Q: What does SCAN give for InSc2N3 in #71 (remark: doubtful: it includes the strain energy of another functional's geometry)?
A: The ΔHf is -1.42 eV per atom.

Task: estimate the LDA result for W4S5Se3 in Pm (Pm order with 25% unlike pairs) (remark: doubtful: it includes the strain energy of another functional's geometry).
Answer: ΔHf -0.86 eV per atom

Q: What does PET-OMat-S (machine-learned potential) give for ordered In0.5Ga0.5As in #59 (remark: doubtful: it relaxed to a cell whose proportions differ from the given one's by over 8%)?
A: The ΔHf is -0.03 eV per atom.

Q: What does LAK give for Pb3GeSn2 in Cm?
A: The ΔHf is 0.10 eV per atom.

Q: What does r²SCAN give for HfGeO4 in Cmmm?
A: The ΔHf is -2.80 eV per atom.

Task: estimate the PBE result for a freestanding sheet of ordered CdSe0.5Te0.5 (remark: doubtful: it includes the strain energy of another functional's geometry).
Answer: ΔHf -0.29 eV per atom

Task: estimate the PBE result for Sn2SrPbO6 in #99.
Answer: ΔHf -1.77 eV per atom

Q: What does PBEsol give for Ba2CsAsCl2 in #187 (remark: doubtful: it includes the strain energy of another functional's geometry)?
A: The ΔHf is -1.73 eV per atom.

Task: estimate the PBE+U result for Rb5Co2FeO6 in I-42d.
Answer: ΔHf -1.50 eV per atom

Task: estimate the PBE result for Ga2Ni2CaLi in #63.
Answer: ΔHf -0.40 eV per atom

Q: What does LDA give for SnPBr in #156?
A: The ΔHf is -0.29 eV per atom.

Task: estimate the PBEsol result for Bi3Au in #221.
Answer: ΔHf 0.15 eV per atom